Mo-Co-Ni compound Mo3Co4Ni5 in P4/mmm, No. 123, on the lattice of Fe3Co4Ni5
functional: vdW-DF2
density of states N(E) averaged over approximately E_F ± 0.4 eV: 1.202 states/eV per atom

ordered Cu2Si0.5Ge0.5Te3 in Cm, No. 8, -2.4% biaxial strain in the (100) plane, other dimensions held
functional: r2SCAN+SOC
density of states N(E) averaged over approximately E_F ± 0.4 eV: 0.177 states/eV per atom

ordered Ta0.25Nb0.75S2 in Imm2, No. 44
functional: GFN1-xTB (tight binding)
density of states N(E) averaged over approximately E_F ± 0.4 eV: 0.897 states/eV per atom

Ti3VS3Se5 in P3m1, +3% uniaxial strain along [1-100], other dimensions held
functional: rev-vdW-DF2
density of states N(E) averaged over approximately E_F ± 0.4 eV: 0.529 states/eV per atom
near-E_F spin polarization: -8.82 %
largest atomic spin magnetic moment: 0.732 μ_B
strain energy per atom: 7.167 meV per atom
σ_uniaxial (tensile > 0): 3.785 GPa